DFT results

compound, space group, method, computed least direct gap [eV], expt.
Mn2O3, Pbcn, r²SCAN+U+rVV10, 1.29, "Mn2O3 (ζ, perovskite, P-1): band gap = 0.45 eV (direct)"